Calculated properties

When the elementary step Rh(CH2CHCH2)3* + H* → Rh(CH2CHCH2)2* + CH3CHCH2* on Rh(111) is calculated with harmonic transition-state theory on r2SCAN+rVV10//rev-vdW-DF2 (remark: the same calculation in rev-vdW-DF2 missed its lab check on barriers; the barrier may be far too high, as the path may not begin at the reactant's lowest pose; only an estimate, as no saddle converged; the slab's lower magnetic state isn't used), the log10 k_fwd (s⁻¹ per site, unit coverages) at 200 °C is 2.1, the log10 k_fwd (s⁻¹ per site, unit coverages) at 300 °C is 4.1, the log10 k_fwd (s⁻¹ per site, unit coverages) at 400 °C is 5.5 and the log10 of the site-normalized backward rate constant in s⁻¹ at unit coverages, 300 °C is -10.4. We ran r2SCAN on an O atom (neighbours Zn at 1.99 Å (which has 4 O), In at 2.08 Å (5 O), In at 2.14 Å (5 O); 2.47 Å from the defect) at an O vacancy holding one H (charge -1; as H on metal; the missing O was bonded to 2 In and 2 Zn; nearest metals In at 1.9 Å, Zn at 2.1 Å, Zn at 2.1 Å, In at 2.2 Å and Zn at 3.5 Å) in non-crystalline In-Zn oxide of metal composition In:Zn = 1:2 (remark: not checked against measurements; a learned potential made the glass; it may ionize in a larger cell; metals trap two of the electrons, and in HSE06 such forms are almost never as stable as charge +1; without the cell's charged background, about 0.2 eV higher per unit of positive charge; with the core hole its sign may differ) and found that its initial-state ΔBE(O 1s) vs. the O mean in the defect-free film is -0.38 eV and its initial-state O 1s core-level shift (CLS) from the same atom's binding energy in the pristine structure is 0.24 eV. When an O atom (bonded to 1 In, 1 Ga and 2 Zn; to 1 Ga and 2 Zn without the defect; 1.99 Å from the defect) at an O vacancy (charge +2; the missing O was bonded to 2 In and 2 Zn; nearest metals Zn at 1.8 Å, In at 2.3 Å, In at 2.3 Å, Zn at 2.8 Å and Ga at 3.3 Å) in amorphous oxide with a metal composition of In:Ga:Zn = 1:1:2 is calculated with LAK on r2SCAN geometries (remark: such values missed their lab check; a learned potential made the glass), the ¹⁷O C_Q is -3.82 MHz. We ran HSE06 ΔSCF on r2SCAN geometries on a La–C defect pair (La_Zr–C_O) in monoclinic ZrO2 (charge -1, on the O site with 4 Zr at 2.15 to 2.27 Å, atom: O with 2 Zr at 1.99 to 2.10 Å and 1 La at 2.32 Å, 2.3 Å from the defect) (remark: such values missed their lab check) and found that its O 1s XPS chemical shift vs. the equivalent site in the defect-free crystal is -0.63 eV and its O 1s binding energy minus its site-averaged value in the defect-free lattice is -0.88 eV. We ran RPBE on r2SCAN geometries on vacancy-mediated Ge diffusion in orthorhombic Rh1 Si1 (space group Pnma) (Si-site species + V_Si pair, cell setting with b < a < c) (remark: not checked against measurements; activation energies built on it missed their lab check) and found that its diffusion barrier along [010] is 0.99 eV, its upper bound on the barrier to 3D long-range migration, E_m is 1.91 eV and its highest saddle-point energy for solute jumps, relative to the most stable solute–vacancy pair is 0.95 eV. When a Gd dopant on a Pb site in rock-salt PbS (dopant-favourable growth limit, (Δμ_Gd, Δμ_Pb) = (-4.04, 0) eV with respect to the elements) is calculated with r2SCAN+rVV10 with HSE06 band edges + a hydrogenic model with r2SCAN's band mass (remark: the guest's 4f shell is frozen; not checked against measurements), the defect formation energy of the 0 charge state for E_F at the valence band edge is 0.22 eV. When the etch step (*O)Si(OH)3 + H2O(g) → *OH + Si(OH)4(g) (H2O breaking the last Si-O back bond; once the site has reacted with 2 H2O) on amorphous Si2N2O surface bearing 1.7 NH2 groups, 3.4 OH groups and 3.4 NH groups per square nanometer (Si site with initial Si-O bond lengths of 1.62, 1.62, 1.63 and 1.63 Å, cleavage of the 1.62 Å bond, 1.18 nm² surface cell) is calculated with HSE06-D3(BJ)//r2SCAN+rVV10 (remark: its edge-sharing tetrahedra may be unusually reactive; one patch of a glass that a learned potential made; one site of one small amorphous model; the surface is metastable, as it has a lower form), the computed thin-slab E_gap incl. surface states after reaction and desorption of any volatile product is 5.29 eV, the slab HOMO energy vs. vacuum after reaction, with any gas-phase product removed is -6.74 eV and the vacuum-aligned lowest unoccupied level of the product slab, free of gaseous products is -1.46 eV. We ran r2SCAN on Cl hopping between interstitial positions in hexagonal Si3 Ti5 (space group P6_3/mcm) (at the energy maximum along the 3D migration pathway, 6 Ti and 2 Si around Cl, host Si pushed off regular sites) (remark: rough, from a coarse k-mesh) and found that its relaxation volume is 20.4 Å³. We ran r2SCAN on HSE06 geometries on a Pd dopant on a Si site in zinc-blende SiGe (an ordered alloy, charge -1, spin 1/2, about C1 symmetry, nucleus: Ge with 4 Si at 2.40 to 2.41 Å, 6.13 Å from the atom with the most spin) (remark: not the lowest state that a search found; the ground state is unsure; sensitive to the k-mesh) and found that its Voronoi atomic spin population ρ is 0.029 electrons. We ran r2SCAN+rVV10 on monoclinic (P21/c) Hf0.5Zr0.5O2 with La on 6.25% of the cation sites and W on 3.12% of the cation sites (stress-free, one quasi-random Zr15Hf14La2WO64 cell) and found that its average low-frequency dielectric constant at constant strain is 20.2, its lowest eigenvalue of the clamped static dielectric tensor is 16.2, its ε_2^S (static, ε_1^S ≤ ε_2^S ≤ ε_3^S, principal values) is 21.2 and its ε_max^S (static, largest principal value) is 23.1. We ran HSE06 on a Zn–Al defect pair (Zn_Ga–Al_Ga) in monoclinic Ga2O3 (charge +1, spin 1, on the Ga site with 4 O at a mean 1.84 Å and the Ga site with 6 O at a mean 2.00 Å, about C1 symmetry, nucleus: O with 3 Ga at 1.87 to 2.03 Å, 3.91 Å from the atom with the most spin) and found that its p-orbital spin population in the atom's PAW sphere is 0.219 electrons. We ran DLPNO-CCSD(T)/CBS//B3LYP-D4 plus ωB97M-V/SMD solvation on aqueous-phase acidic hydrolysis of the silicon–nitrogen bond by H3O⁺ in silicon nitride modeled as the Si(NH2)3-NH2 cluster (associative path, 1 extra explicit water, 1 M etchant) (remark: this method missed its lab check; the change with temperature is unreliable; with so few waters the barrier may be far off; ωB97M-V's Si-N barriers are far below those from measured etch rates) and found that its per-bond log10 TST rate (rate in s⁻¹) for 1 M etchant at T = 80 °C is 7.2 and its per-bond log10 TST rate (rate in s⁻¹) for 1 M etchant at T = 160 °C is 8.0. When a Mg–B defect pair (Mg_Si–B_C) in 4H-SiC (4H polytype, charge 0, spin 1/2, on the hexagonal site of Si and the quasi-cubic site of C, about C1 symmetry, nucleus: Si with 4 C at 1.86 to 1.89 Å, 1.86 Å from the atom with the most spin, the higher in isotropic coupling's size of 2 such) is calculated with PBEsol on HSE06 geometries (remark: this charge is never the stable one; the isotropic part lacks core polarization), the ²⁹Si Fermi contact term is 13.8 MHz and the ²⁹Si anisotropic HFCC A_aniso (A∥ = A_iso + 2A_aniso) is -0.71 MHz. We ran r2SCAN on an O atom (bonded to 1 In and 2 Ga; 2.73 Å from the defect) at an O vacancy holding one H (charge -1; as H on metal; the missing O was bonded to 1 In and 2 Ga; nearest metals In at 1.7 Å, Ga at 1.9 Å, Ga at 2.4 Å, In at 3.2 Å and Ga at 3.4 Å) in amorphous In-Ga oxide (In:Ga = 2:1) (remark: not checked against measurements; a learned potential made the glass; it may ionize in a larger cell; metals trap two of the electrons, and in HSE06 such forms are almost never as stable as charge +1; without the cell's charged background, about 0.2 eV higher per unit of positive charge; with the core hole its sign may differ) and found that its initial-state ΔBE(O 1s) vs. the O mean in the defect-free film is -0.54 eV and its initial-state O 1s core-level shift (CLS) from the same atom's binding energy in the pristine structure is 0.12 eV. We ran r2SCAN+rVV10 on polar orthorhombic (Pca21) ZrO2 with Al on 6.25% of the cation sites and compensating vacancies on 1.56% of the O sites, with the dopants filling adjacent cation planes in turn, normal to the polar phase's b axis (stress-free, Zr30Al2O63 cell, uniform polarization reversal with oxygen crossing the cation planes, through Pbcm) and found that its volume per cation at the transition state is 33.03 Å³ and its computed VBM–CBM gap (at the transition state) is 3.7 eV. We ran DD-r2SCAN + one-dimensional multiphonon theory with HSE06 coupling on a Sn–N defect pair (Sn_Ge–N_Ge) in Ge (μ_tot(q = +1) = 0 μB, μ_tot(q = 0) = 1 μB) (remark: depends on the cell's size; other routes probably dominate; such values missed their lab check badly, and real capture can be far faster) and found that its hole capture cross-section σ_p at 300 K via direct multiphonon emission, defect charge q = 0 before capture is 1.1e-23 cm². When a surface N atom (bonded to 4 Ta, and to Si of the adsorbate; 0.4 Å above the adsorbate-free surface's top heavy atom) beside intact adsorbed SiH2I2 on bare cubic TaN(100), distorted (coverage 0.65 per nm²) is calculated with r2SCAN+rVV10 (remark: the thin slab distorts; the surface is metastable, as it has a lower form; at best metastable, as a reacted form is lower), the minimum N–Ta bond length is 2.27 Å, the longest N-Ta bond distance is 2.30 Å and the surface–adsorbate N–Si bond length is 1.74 Å. When the attack of HF(aq) that breaks the Si–N bond of Si(NH2)2(OH)-NHSiH3 (a cluster representing silicon nitride) (6 additional explicit waters, etchant concentration 1 mol/L, associative mechanism, alternative to the lowest-energy path located) is calculated with r2SCAN-D4/SMD//B3LYP-D4 (remark: this method missed its lab check; rough, as a constrained structure stands in for a saddle; ωB97M-V's Si-N barriers are far below those from measured etch rates), the overall free-energy barrier ΔG‡ (25 °C, largest climb from the reactants or any earlier minimum) is 40.5 kJ mol⁻¹. When interstitial Sn in Ti3SiC2 (space group P63/mmc) is calculated with RPBE on r2SCAN geometries (remark: not checked against measurements; it pushes an atom of Si off its site), the dissolution energy of Sn, referenced to bulk Sn is 1.61 eV. We ran r2SCAN on HSE06 geometries on a Mn dopant on a Ga site in Ga1 N1 (charge +1, spin 3/2, about Cs symmetry, nucleus: Mn with 4 N at 1.87 to 1.91 Å, part of the defect and with the most spin) and found that its Voronoi atomic spin population ρ is 2.895 electrons. When the Si(CH3)3-NHSiH3 + HF2⁻ + NH4⁺ reaction (aqueous, Si-N cleavage, SiCN cluster model) (with 3 extra waters treated explicitly, 1 mol L⁻¹ preassembled etchant, direct pathway involving no adduct) is calculated with ωB97M-V/SMD//B3LYP-D4 (remark: this method missed its lab check; ωB97M-V's Si-N barriers are far below those from measured etch rates), the contribution of the gas-phase electronic energy to Δ‡G at T = 25 °C is 63.6 kJ mol⁻¹, the continuum solvation contribution to the Gibbs energy of activation at 25 °C is -62.6 kJ mol⁻¹, the zero-point correction to the Gibbs free energy barrier at 25 °C is 12.2 kJ mol⁻¹, the thermal contribution to the activation enthalpy (excluding zero-point energy) at 25 °C is 2.1 kJ mol⁻¹ and the entropic component of the activation free energy (−TΔS, 25 °C) is 47.0 kJ mol⁻¹. When an O atom (bonded to 2 In and 2 Zn; 3.23 Å from the defect) at an O vacancy with one H 4.2 Å away (charge +1; as H on metal; the missing O was bonded to 3 In and 1 Zn; the metals nearest to the vacant site are In at 2.0 Å, In at 2.3 Å, In at 2.5 Å, Zn at 2.6 Å and Zn at 2.6 Å) in non-crystalline In-Zn oxide of metal composition In:Zn = 1:1 is calculated with r2SCAN (remark: such values missed their lab check; a learned potential made the glass), the ¹⁷O C_Q is -2.14 MHz and the EFG asymmetry parameter η is 0.88. We ran a mean-field microkinetic model on rev-vdW-DF2 (worse than guessing on published processes) on thermal ALD of Mo on Mo(111) from MoO2Br2, then O2, then H2 (doses: 10 Pa for 2 s then 100 Pa for 10 s then 100 Pa for 10 s, with 5 s purges) (remark: this model missed its lab check; a real surface may go on oxidising; saturation is unsure, as dense layers rebuild the surface; no growth of Mo, with solid MoO2 favoured; that may be false, as this functional puts deposition too far uphill) and found that its net Mo GPC at 100 °C is 0.00 atoms/nm², its net Mo GPC at 200 °C is 0.00 atoms/nm² and its net Mo GPC at 300 °C is 0.00 atoms/nm². We ran r2SCAN on fluorine substituting for oxygen in amorphous indium gallium zinc oxide (In:Ga:Zn = 4:2:3) (O position, pre-defect bond distances (Å): 1.88 (Ga), 2.05 (Zn), 2.06 (Zn), 2.41 (In)) (remark: a learned potential made the glass; not checked against measurements; one site in one model) and found that its Fermi level, counted upwards from the conduction band minimum, at which the ion takes two electrons and parts into a neutral O vacancy and a distant ion (charge +1) is 0.77 eV. We ran HISS on interstitial H in theta-Al2O3 (space group C2/m) (net spin 1 μB at charge 0 and 0 μB at charge -1) (remark: one charge is never the lowest (negative U); such values missed their lab check) and found that its vertical emission energy for radiative electron capture at charge state 0 is 0.96 eV, its vertical defect-to-conduction-band transition energy, initial charge -1 is 6.30 eV, its vertical emission energy for radiative capture of a hole by the defect in charge state -1 is 1.53 eV and its vertical valence-band-to-defect transition energy, initial charge 0 is 6.87 eV. We ran r2SCAN with semicore states on an O atom (bonded to 2 Ga and 1 Zn at 1.88 to 1.98 Å) in amorphous oxide with a metal composition of In:Ga:Zn = 2:3:1 (pristine, quenched model 8) (remark: such values missed their lab check; a learned potential made the glass) and found that its ¹⁷O C_Q is 5.26 MHz. We ran RPBE//rev-vdW-DF2 on CH3OH adsorbed on Ir(111) precovered with 1.9 hfac per nm² (1.61 nm² cell, hfac: hexafluoroacetylacetonate) (remark: the same calculation in rev-vdW-DF2 missed its lab check on clean surfaces) and found that its adsorption energy, with more negative values meaning stronger binding is 0.27 eV. We ran DD-PBE0 on HSE06 geometries on Hf on La's site next to a vacancy of La in hexagonal La2O3 (space group P-3m1) (charge +1, spin 1/2, about C1 symmetry) (remark: a lower, rearranged state exists) and found that its N↑ − N↓ summed over all Hf atoms is 0.00 electrons, its N↑ − N↓ summed over all La atoms is 0.00 electrons and its N↑ − N↓ summed over all O atoms is 1.00 electrons. We ran ωB97M-V/C-PCM//B3LYP-D4 on the aqueous cleavage of the Si-N bond of SiF3-NHSi(NH2)3 (a cluster model of silicon nitride) by OH⁻ (3 further explicit waters, etchant at 1 mol/L, associative path) (remark: this method missed its lab check) and found that its Gibbs free energy change at 25 °C on going from the separated reactants to transition state 4 (breaking of the Si-N bond) is -29.6 kJ mol⁻¹ and its Gibbs free energy of the product complex relative to the separated reactants at 25 °C is -92.7 kJ mol⁻¹. When In on Si's site next to Pt on Si's site in diamond cubic Si (space group Fd-3m) (charge 0, spin 1/2, about Cs symmetry, nucleus: Si with 4 Si at 2.36 Å, 7.85 Å from the atom with the most spin, mean of 2 alike) is calculated with PBEsol on HSE06 geometries, the Voronoi atomic spin population ρ is 0.018 electrons. We ran RPBE//rev-vdW-DF2 on CHNHC on the mixed cobalt/silicon-terminated CoSi2 (110) surface (remark: the same calculation in rev-vdW-DF2 missed its lab check) and found that its ΔE_f (vs. CH4(g), NH3(g), H2(g)) is 4.07 eV. We ran rev-vdW-DF2 on the reaction Ru(C2H5)Cp(CO)2* → Ru(C2H5)Cp(CO)* + CO* on Ru(0001) precovered with 3.1 C2H5 per nm² (in-plane cell area 1.59 nm²) (remark: this method missed its lab check on clean surfaces' barriers; the barrier may be too high, as the path starts above the reactants' lowest state; any barrier to entering the layer is left out) and found that its apparent activation energy relative to the gas-phase reactant is -2.16 eV.